Calculated properties

Q: What does HSE06 give for Ta4ReTe10 (Cm)?
A: The DOS within ~0.4 eV of E<sub>F</sub> is 0.347 states/eV per atom.

Q: What does PBEsol give for Ti3VSiC2 (Cmcm)?
A: The DOS within ~0.4 eV of E<sub>F</sub> is 0.454 states/eV per atom, the isotropic shear modulus μ (Hill approximation) is 128.4 GPa, the Hill-averaged Young's modulus is 319.0 GPa, the isotropic Poisson ratio (VRH) is 0.242, the aggregate compressional wave velocity V<sub>P</sub> is 8.768 km/s and the transverse elastic wave velocity in the polycrystal is 5.116 km/s.

Q: What does HISS give for ordered Sr<sub>0.5</sub>Ca<sub>0.5</sub>Pt<sub>3</sub>Ga<sub>2</sub> (P6/mmm) (remark: doubtful)?
A: The DOS within ~0.4 eV of E<sub>F</sub> is 0.172 states/eV per atom.

Q: What does HSE06 give for Hf<sub>6</sub>Co<sub>4</sub>Cu<sub>5</sub>Au (Amm2) (uniaxially strained by -0.8% along [001])?
A: The DOS within ~0.4 eV of E<sub>F</sub> is 0.407 states/eV per atom, the total energy per atom referenced to zero strain is 0.586 meV per atom and the uniaxial normal stress (compression negative) is -1.298 GPa.

Q: What does HISS give for Ca<sub>2</sub>Rh (Pnma)?
A: The DOS within ~0.4 eV of E<sub>F</sub> is 0.381 states/eV per atom and the ΔE relative to Fm-3m is -64.31 meV per atom.

Task: estimate the SCAN+rVV10 result for Hf3Sn2Se7Te3 (P3m1).
Answer: DOS within ~0.4 eV of E<sub>F</sub> 0.177 states/eV per atom

Q: What does HSE06 give for NiPdAuZn<sub>3</sub> (I4/mmm)?
A: The DOS within ~0.4 eV of E<sub>F</sub> is 0.237 states/eV per atom.

Q: What does MS-B86bl give for Ag2Cu4Ni3Sn3 (P3m1)?
A: The DOS within ~0.4 eV of E<sub>F</sub> is 0.392 states/eV per atom.

Q: What does HISS give for Nb<sub>3</sub>AlN<sub>2</sub> (P6<sub>3</sub>/mmc) (-3% biaxial strain in (0001), no Poisson relaxation)?
A: The DOS within ~0.4 eV of E<sub>F</sub> is 0.473 states/eV per atom, the total energy per atom referenced to zero strain is 35.34 meV per atom and the ⟨σ<sub>∥</sub>⟩ (tension positive) is -12.98 GPa.

Task: estimate the rMS-RPBEl result for NiPtSi4 (P21212).
Answer: DOS within ~0.4 eV of E<sub>F</sub> 0.334 states/eV per atom

Q: What does vdW-DF2 give for Ni2CoCuIn8 (P422)?
A: The DOS within ~0.4 eV of E<sub>F</sub> is 0.714 states/eV per atom.

Q: What does HISS give for Nb<sub>6</sub>Fe<sub>7</sub> (R-3m) (under 8 GPa pressure)?
A: The DOS within ~0.4 eV of E<sub>F</sub> is 0.536 states/eV per atom, the spin polarisation of the electronic states near the Fermi level is 30.38 % and the largest single-site spin moment (m<sub>max</sub>) is 2.929 Bohr magnetons.

Task: estimate the r²SCAN+rVV10 result for Hg4Sn4Te3Se5 (Cmm2, orthorhombic).
Answer: DOS within ~0.4 eV of E<sub>F</sub> 0.156 states/eV per atom

Q: What does r²SCAN+D3(BJ) give for VW<sub>3</sub>S<sub>3</sub>Se<sub>5</sub> (P3m1)?
A: The DOS within ~0.4 eV of E<sub>F</sub> is 0.090 states/eV per atom, the spin polarisation of the electronic states near the Fermi level is -36.74 % and the largest single-site spin moment (m<sub>max</sub>) is 1.067 Bohr magnetons.

Task: estimate the PBEsol result for Ti<sub>3</sub>Co<sub>13</sub> (P-6m2) (under 16 GPa pressure).
Answer: DOS within ~0.4 eV of E<sub>F</sub> 1.200 states/eV per atom, spin polarisation of the electronic states near the Fermi level -21.45 % and largest single-site spin moment (m<sub>max</sub>) 1.344 Bohr magnetons

Q: What does LDA give for Ta<sub>3</sub>Nb<sub>4</sub>C<sub>2</sub>N<sub>5</sub> (R3m) (under 12 GPa pressure)?
A: The DOS within ~0.4 eV of E<sub>F</sub> is 0.375 states/eV per atom.

Task: estimate the PBEsol result for Nb<sub>3</sub>Si<sub>5</sub>C<sub>8</sub> (P3m1) (under 3 GPa pressure).
Answer: DOS within ~0.4 eV of E<sub>F</sub> 0.354 states/eV per atom

Task: estimate the r2SCAN result for Li<sub>3</sub>NpSe<sub>4</sub> (Fmmm).
Answer: DOS within ~0.4 eV of E<sub>F</sub> 0.334 states/eV per atom, spin polarisation of the electronic states near the Fermi level 98.18 % and largest single-site spin moment (m<sub>max</sub>) 2.574 Bohr magnetons

Task: estimate the MS-B86bl result for Ba7Y3S2 (Cmmm).
Answer: DOS within ~0.4 eV of E<sub>F</sub> 1.592 states/eV per atom

Task: estimate the r2SCAN result for Hf<sub>3</sub>Nb<sub>3</sub>Ru<sub>4</sub>Ir<sub>2</sub> (P4/mmm).
Answer: DOS within ~0.4 eV of E<sub>F</sub> 0.918 states/eV per atom

Task: estimate the r2SCAN result for Ti<sub>3</sub>TaAl<sub>2</sub>N<sub>2</sub> (P-3m1).
Answer: DOS within ~0.4 eV of E<sub>F</sub> 0.369 states/eV per atom

Q: What does r2SCAN give for BiSb<sub>3</sub>S<sub>3</sub> (R-3m)?
A: The DOS within ~0.4 eV of E<sub>F</sub> is 0.084 states/eV per atom.

Task: estimate the WC result for B<sub>5</sub>Al<sub>3</sub>PSb<sub>7</sub> (Pmm2) (uniaxial [100] strain of -2.4%, laterally clamped).
Answer: DOS within ~0.4 eV of E<sub>F</sub> 0.097 states/eV per atom

Q: What does PBEsol give for Mn<sub>3</sub>PtPdNi<sub>7</sub> (Pmmm) (under 6 GPa pressure)?
A: The DOS within ~0.4 eV of E<sub>F</sub> is 1.078 states/eV per atom, the spin polarisation of the electronic states near the Fermi level is 10.20 % and the largest single-site spin moment (m<sub>max</sub>) is 3.136 Bohr magnetons.

Q: What does PBEsol give for Ag3AsO4 (P-43n) (-3% biaxial strain in the (001) plane)?
A: The DOS within ~0.4 eV of E<sub>F</sub> is 0.307 states/eV per atom, the total energy per atom referenced to zero strain is 6.915 meV per atom and the ⟨σ<sub>∥</sub>⟩ (tension positive) is -2.484 GPa.

Q: What does PBEsol give for LaZnAlGaPb (P4mm) (using the LaZnAlGaGe cell parameters)?
A: The DOS within ~0.4 eV of E<sub>F</sub> is 0.436 states/eV per atom.

Task: estimate the HISS result for Ti<sub>4</sub>CoCu<sub>8</sub>Al<sub>3</sub> (P4/mmm) ((001) plane strained biaxially by -0.8%) (remark: doubtful: the cells may be in different spin or electronic states, so their differences needn't come from the stated change).
Answer: DOS within ~0.4 eV of E<sub>F</sub> 0.348 states/eV per atom, spin polarisation of the electronic states near the Fermi level 8.85 % and largest single-site spin moment (m<sub>max</sub>) 2.163 Bohr magnetons

Q: What does r2SCAN give for arsenic monoselenide (Cmc2<sub>1</sub>) (under 4.5 GPa pressure)?
A: The DOS within ~0.4 eV of E<sub>F</sub> is 0.326 states/eV per atom.

Q: What does r2SCAN give for TiPt2Ni (I4/mmm)?
A: The DOS within ~0.4 eV of E<sub>F</sub> is 0.784 states/eV per atom.

Q: What does TM give for HfCo<sub>8</sub> (I4/mmm) (ferromagnetic order)?
A: The DOS within ~0.4 eV of E<sub>F</sub> is 0.994 states/eV per atom, the spin polarisation of the electronic states near the Fermi level is -65.95 % and the largest single-site spin moment (m<sub>max</sub>) is 1.510 Bohr magnetons.

Q: What does PBEsol give for Zr5Se8 (R-3m) (on the lattice of Zr5S8)?
A: The DOS within ~0.4 eV of E<sub>F</sub> is 0.375 states/eV per atom.

Task: estimate the r2SCAN result for RhSn<sub>2</sub> (Cmce) ((010) plane strained biaxially by +1%).
Answer: DOS within ~0.4 eV of E<sub>F</sub> 0.356 states/eV per atom, total energy per atom referenced to zero strain 2.517 meV per atom and ⟨σ<sub>∥</sub>⟩ (tension positive) 1.975 GPa